Simulation summary

monoclinic ordered Ga0.5Al0.5P (No. 11), neutral V_P (next to 1 Al, 2 Ga and 1 P), vs. pure elements, 32 atoms/cell
functional: DFT-PBEsol
formation energy: 2.4 eV

orthorhombic PuOsB4 (No. 65), neutral V_Pu, vs. pure elements, 24 atoms/cell
functional: DFT-r2SCAN
remark: not the ground state; doubtful: it includes the strain energy of another functional's geometry
formation energy: 4.6 eV

orthorhombic InGa6P7 (No. 44), neutral V_Ga (site 3 of 3), vs. pure elements, 28 atoms/cell
functional: DFT-r2SCAN
formation energy: 4.8 eV

tetragonal KTlSe2 (No. 140), neutral Ne_i, vs. pure elements, 32 atoms/cell
functional: r²SCAN-L
remark: doubtful: it includes the strain energy of another functional's geometry
formation energy: 1.2 eV

trigonal ordered PtS0.2Se0.8Te (No. 156), neutral V_Se (site 2 of 4), vs. pure elements, 45 atoms/cell
functional: DFT-r2SCAN
remark: doubtful: it includes the strain energy of another functional's geometry
formation energy: 1.1 eV

tetragonal Y2TiPd9 (No. 123), neutral V_Pd (site 2 of 4), vs. pure elements, 24 atoms/cell
functional: MS-PBEl
remark: doubtful: it includes the strain energy of another functional's geometry
formation energy: 1.5 eV

Ti3Nb3Co7 (R3m), neutral Co vacancy (site 3 of 3), 52-atom cell, from the pure elements
functional: r²SCAN+rVV10
remark: doubtful: it includes the strain energy of another functional's geometry
formation energy: 2.3 eV

tetragonal Mg5AgIn4 (No. 123), neutral V_In (site 2 of 2), vs. pure elements, 40 atoms/cell
functional: PET-OMAD-S (machine-learned potential)
formation energy: 0.9 eV

rhombohedral ordered ScIn0.5Ga0.5O3 (No. 146), neutral V_Sc (site 2 of 2), vs. pure elements, 40 atoms/cell
functional: DFT-r2SCAN
formation energy: 14.1 eV

Mg2Ti3AlS8 (R-3m), neutral S vacancy (next to 1 Al, 1 Mg and 2 Ti), 28-atom cell, from the pure elements
functional: DFT-HSE06
remark: doubtful: it includes the strain energy of another functional's geometry
formation energy: 4.6 eV

triclinic ordered Ge0.1875Si0.8125 (No. 1), neutral V_Si (site 3 of 7), 32-atom host supercell, Si-rich regime
functional: r²SCAN+SOC
remark: doubtful: it includes the strain energy of another functional's geometry
formation energy: 3.7 eV

rhombohedral CaYTeSe (No. 160), neutral Y_Te, vs. pure elements, 28 atoms/cell
functional: DFT-r2SCAN
formation energy: 6.7 eV

TiAu2Sn (P4/mmm), neutral Sn-on-Au antisite, 32-atom cell, from the pure elements
functional: PET-OMAD-S (machine-learned potential)
formation energy: 0.0 eV

trigonal Nb2CN (No. 156), neutral H_i, vs. pure elements, 32 atoms/cell
functional: DFT-r2SCAN
formation energy: 1.6 eV

orthorhombic ordered Ba0.5Ca0.5SnO3 (No. 31), neutral V_O (site 2 of 4), vs. pure elements, 40 atoms/cell
functional: r²SCAN+rVV10
formation energy: 4.8 eV

trigonal Hf3Sn2S3Se7 (No. 156), neutral V_Se (site 5 of 7), vs. pure elements, 45 atoms/cell
functional: SevenNet-0+D3(BJ) (machine-learned potential)
formation energy: 1.1 eV